Calculated properties

At the r2SCAN+rVV10 level, SnPbO2 (space group P4mm) shows a mixing enthalpy with respect to P4/nmm PbO and P4/nmm SnO of -20.87 meV atom⁻¹.